| formula | symmetry | system | functional | remark | result |
|---|---|---|---|---|---|
| amorphous In2O3 | - | O atom (bonded to 4 In; 2.43 Å from the defect) at an O vacancy (charge +2; the missing O was bonded to 3 In; nearest metals In at 2.3 Å, In at 2.3 Å, In at 2.6 Å, In at 3.0 Å and In at 3.5 Å) | LAK on r²SCAN geometries | such values missed their lab check; a learned potential made the glass; includes a lasting rearrangement of the glass | electric quadrupole coupling constant C_Q of the O-17 nucleus -3.19 MHz |
| sapphire (Al2O3) | - | gold incorporated on the aluminum sublattice (AuAl), charge +1, spin 1/2, about C1 symmetry, nucleus: O with 3 Al at 1.87 to 2.02 Å and 1 Au at 1.98 Å, 1.98 Å from the atom with the most spin | DFT-HSE06 | - | smallest-magnitude principal value of the ¹⁷O hyperfine tensor -6.49 MHz; oxygen-17 hyperfine interaction tensor eigenvalue with the middle absolute value -6.54 MHz; ¹⁷O principal hyperfine coupling constant (largest in magnitude) -23.6 MHz; core-polarization contribution to the ¹⁷O isotropic hyperfine coupling constant 4.00 MHz |
| cubic Mo | Im-3m | Cl randomly substituted for Mo, 3.0 defects per 100 lattice sites | DFT-PBEsol | - | volumetric mass density 10.3 g/cm^3; ΔV/V_0 vs. the defect-free crystal with equal site count (uncertainty ≥ 0.5 percentage points) -0.1 % |
| amorphous In-Ga-Zn oxide (In:Ga:Zn = 2:1:2) | - | O atom (bonded to 1 In and 2 Zn at 1.93 to 2.10 Å), defect-free, quenched sample 7 | DFT-r2SCAN | such values missed their lab check; a learned potential made the glass | electric quadrupole coupling constant C_Q of the O-17 nucleus -1.53 MHz; EFG asymmetry parameter η 0.52 |
| Ga1 N1 | - | fluorine-beryllium pair (F_i–Be_Ga), defect charge of 0 | DFT-r2SCAN | - | Bader charge on a single Ga atom at 3.2 Å from the defect centre 1.61 e; Bader charge on a single Ga atom at 3.3 Å from the defect centre 1.61 e; Bader charge on a single N atom at 3.4 Å from the defect centre -1.60 e; Bader charge on a single Ga atom at 3.4 Å from the defect centre 1.61 e; Ga Bader charge averaged over 2 atoms located 3.5 Å from the center of the defect 1.60 e |
| bare Cu2O(111) | - | C atom (bonded to H, O and 2 C) of intact adsorbed iPrOH, coverage 0.81 per nm² | HSE06 ΔSCF on r²SCAN+rVV10 geometries | not checked against measurements; another termination may be more stable; the surface is metastable, as it has a lower form; includes a rearrangement of the slab; less sure, as electrons probably drifted into a level that the hole pulls down | C 1s core-level shift (CLS) vs. C bonded to H, O and 2 C in gas-phase iPrOH 0.06 eV |
| diffusion of the pair of substitutional Mg and a vacancy on Si sites in bulk fluorite NiSi2 | - | - | DFT-r2SCAN | not checked against measurements | diffusion barrier 1.38 eV |
| orthorhombic Rh1 Si1 | Pnma | one excess Mo atom, having replaced one Rh by kick-out, that Rh pushed off its site | DFT-r2SCAN | - | Bader charge on Mo 0.50 e; atomic magnetic moment of molybdenum 0.68 Bohr magnetons; V_rel 23.1 Å3; shortest Mo-Si interatomic distance 2.46 Å; shortest Mo-Rh interatomic distance 2.61 Å |
| amorphous In-Ga-Zn-O (In:Ga:Zn = 1:4:1) | - | Ga atom (bonded to 5 O; 3.91 Å from the defect) at an O vacancy (charge 0; the missing O was bonded to 3 Ga; nearest metals Ga at 1.5 Å, Ga at 1.6 Å, Ga at 2.6 Å, Ga at 3.5 Å and Zn at 3.5 Å) | DFT-r2SCAN | not checked against measurements; a learned potential made the glass; with the core hole its sign may differ | initial-state Ga 1s core-level binding energy shift relative to the Ga average in the defect-free film 0.14 eV; initial-state ΔBE(Ga 1s) vs. the same atom without the defect -0.21 eV |
| In1 P1 | - | antisite indium on the phosphorus sublattice (InP), total magnetic moment 2 μB for q = +2 and 3 μB for q = +1 | HISS | the spin is unsure; such barriers missed their lab check, and real ones can be far lower | Marcus electron-capture barrier, q = +2 0.52 eV; classical hole-capture energy barrier from the crossing of the configuration-coordinate curves, initial charge +1 0.00 eV; Marcus hole-capture barrier, q = +1 0.01 eV |
| (111)-oriented rock-salt MgO/CaO superlattice | - | stress-free R-3m phase, 3/1 cation-plane repeat, referred to the pseudocubic cell with a ≤ b ≤ c | DFT-PBEsol | not checked against measurements | cell parameter a 4.357 Å; b-axis length 4.357 Å; lattice parameter c 4.357 Å; V/f.u. 20.68 Å3; maximum deviation from 90° of the angles between lattice vectors 0.1 ° |
| Al1 N1 | - | titanium-oxygen pair (TiAl–ON), charge -1, spin 3/2, about C1 symmetry, nucleus: Ti with 3 N at 2.06 to 2.21 Å and 1 O at 2.16 Å, part of the defect and with the most spin | PBEsol on HSE06 geometries | not checked against measurements | quadrupole coupling constant eQV_zz/h for titanium-47 -25.3 MHz |
| hexagonal N1 Ta1 | P-6m2 | vacancy-mediated germanium diffusion, on the N sublattice, in a pair with one N vacancy | optB86b-vdW on r²SCAN geometries | not checked against measurements; may not be converged with the cell's size | E_b(solute–vacancy), with E_b > 0 for attraction 0.50 eV |
| slab model of the antipolar orthorhombic Pbca HfO2 (210) surface (free-standing, 8 cation layers) | - | Miller indices referred to a 10.0 × 5.2 × 5.0 Å cell, 3 H2O adsorbed per 73 Å² surface cell on each side | PBEsol on r²SCAN+rVV10 geometries | not checked against measurements; sensitive to the arrangement of H | abs. face-to-face vacuum-level offset 0.01 eV |
| 4H-SiC(0001) terminated by one H per top-layer Si atom, after adsorption of 4.1 HF nm⁻² | - | cell area 0.98 nm² | r²SCAN+rVV10 | a rebuilt layer, which a real surface needn't reach; on the hexagonally stacked one of this polytype's two terraces | pre-modification mean Bader charge of surface Si that becomes bonded to 1 added F 2.87 e; mean QTAIM (Bader) atomic charge of surface Si in the modified surface, 1 added F attached 3.05 e; d_bb(Si–C), mean over intact back bonds, before modification, surface Si bonded to 1 added F 1.879 Å; average backbond length to C after the modification for surface Si bound to 1 of the added F (intact backbonds only) 1.859 Å |
| ordered Hf0.5Zr0.5O2 | Pc | hydrogen-yttrium pair (H_i–Y_Zr), polar orthorhombic phase, Hf and Zr in alternate (001) planes, charge -1, spin 1/2, about C1 symmetry, nucleus: Zr with 7 O at 2.05 to 2.25 Å, 3.53 Å from the atom with the most spin | r²SCAN on HSE06 geometries | hardly checked against measurements for such a metal; this charge is never the stable one; the orbital term is left out, and may be large; the isotropic part lacks core polarization; in a test radical the isotropic part was over 25% off the all-electron value | axial hyperfine parameter b of ⁹¹Zr (defined by A∥ = a + 2b) 1.07 MHz |
| IrH(PF3)4 adsorbed on Ir(111) with an N precoverage of 3.7 nm⁻² | - | A = 1.61 nm² | r²SCAN+rVV10//rev-vdW-DF2 | the same calculation in rev-vdW-DF2 missed its lab check on clean surfaces; an adsorbed state may be short-lived | chemisorption or physisorption energy (negative if bound) -0.99 eV; ΔE_ads relative to the clean surface (positive = weaker adsorption) -0.03 eV |
| the aqueous oxidation of the Si-H bond of SiH-H on an edge of a ten-atom cage cut from silicon and capped with H, as on a (100) face (a cluster model of silicon) by H2SO5 | - | 3 further explicit waters, etchant at 1 mol/L, its parts already together, one-step oxidation | ωB97M-V/SMD//B3LYP-D4 | this method missed its lab check; B3LYP-D4 and ωB97M-V disagree, so the saddle may be misplaced; probably too high, as this functional overestimates saddles with a long O-O bond | electronic part (gas phase) of the Gibbs activation barrier at 25 °C 133.1 kJ/mol; continuum solvation contribution to ΔG‡ at 25 °C -36.7 kJ/mol; contribution of the zero-point energy change to the free energy of activation at 25 °C -8.9 kJ/mol; finite-temperature enthalpy correction to the Gibbs free energy barrier (without ZPVE) at 25 °C 3.8 kJ/mol; contribution of the entropy of activation to ΔG‡ at 25 °C (−TΔS‡) 48.6 kJ/mol |
| fourth transition state in the aqueous cleavage of the Si-O bond of Si(OH)3-OH by water (helped by HF) | - | 3 further explicit waters, etchant at 1 mol/L, associative path; at this point: Si-O breaks and H transfer | B3LYP-D4/C-PCM | - | Si–O distance to the leaving group 2.247 Å; magnitude of the unstable-mode frequency 154 cm-1 |
| otherwise clean GaAs(001)-c(4×4)α | - | reaction H2(g) + CH3* → H* + CH4(g) (exchange with a surface group; the molecule's H atom bonds to the surface group's C atom, and the rest of the molecule stays on the surface) at a surface Ga atom, H on a neighbouring As, middle dimer of its block, 1.28 nm² cell | HSE06-D3(BJ)//r²SCAN+rVV10 | not checked against measurements | ΔE‡ (from the adsorbed state) 1.73 eV; transition state energy with respect to the isolated reactants 1.65 eV; reverse barrier from the adsorbed products 1.22 eV; overall energy barrier including desorption (largest rise from any state to a later one) 1.73 eV |
| amorphous In-Ga-Zn oxide (In:Ga:Zn = 2:3:1) | - | O atom (neighbours Ga at 1.89 Å (which has 5 O), In at 2.12 Å (5 O), In at 2.34 Å (6 O), In at 2.42 Å (4 O); 2.52 Å from the defect) at an O vacancy (charge 0; the missing O was bonded to 2 In, 1 Ga and 1 Zn; nearest metals In at 1.9 Å, Ga at 2.2 Å, Zn at 2.4 Å, In at 2.8 Å and Ga at 3.5 Å) | r²SCAN with half a core hole | such values missed their lab check; a learned potential made the glass | oxygen K-edge absorption threshold shift ΔE relative to the same atom in the absence of the defect -0.12 eV; defect-induced shift of the same atom's O K-edge absorption centroid -0.54 eV |
| a-ZnSnO3 | - | reaction Sn-O + H2 → Sn-H + H-O of one molecule with one Sn-O bond, attack on the Sn of one SnO5 unit, at a 1.96 Å bond selected for a low-lying product, leaving O shared by 1 Sn and 2 Zn at 110° and 112° to that bond | r²SCAN+rVV10 | this method missed its lab check on reaction energies; a learned potential made the glass; other bonds change too; the search is unsure in glasses with a metal; reducing the cations instead may be far more favourable; the attacked bond doesn't fully break | ΔG_rxn (25 °C, each gas at 1 bar) 0.58 eV; ΔG_rxn (400 °C, each gas at 1 bar) 1.07 eV; ΔG_rxn (900 °C, each gas at 1 bar) 1.72 eV |
| surface reaction CH3NH* → CH2NH* + H* over η2-CuAl(001) (Al/Cu termination, b < c < a setting) | - | - | harmonic transition-state theory on optB88-vdW//rev-vdW-DF2 | the same calculation in rev-vdW-DF2 missed its lab check on barriers; the saddle is mainly another motion than the bond's breaking | log10 of the forward rate constant in s⁻¹ at 200 °C 1.8; log10 of the forward rate constant in s⁻¹ at 300 °C 3.8; log10 of the forward rate constant in s⁻¹ at 400 °C 5.2; log10 of the reverse rate coefficient in s⁻¹ per surface site at 300 °C, for unit coverages of the reacting species 5.0 |
| hexagonal Os | P63/mmc | self-supporting film (orientation (0001), thickness 0.65 nm), 3 atomic layers thick, top surface covered by an ordered nitrogen overlayer at 7.7 atoms nm⁻², T = 300 K, current ∥ [11-20] | RPBE on rescaled r²SCAN geometries | not checked against measurements | Sharvin conductance per width G_Sh/W at a Fermi-level offset of -0.2 eV 8.52 G₀/nm; Sharvin conductance per width G_Sh/W at a Fermi-level offset of -0.1 eV 9.32 G₀/nm; Sharvin conductance per width G_Sh/W at a Fermi-level offset of +0.1 eV 9.42 G₀/nm; Sharvin conductance per width G_Sh/W at a Fermi-level offset of +0.2 eV 8.94 G₀/nm |